DFT results

Os$_2$CsP$_2$ (I4/mmm)
functional: r2SCAN
density: 8.38 g/cm^3
E$_{compound}$ − E$_{competing}$ phases: -65 meV per atom
energy of cohesion: 5.21 eV/atom
density of states at the Fermi energy: 0.49 per eV per atom

CdSi$_2$Te (P222$_1$)
functional: r2SCAN
cell volume per atom: 27 A^3/atom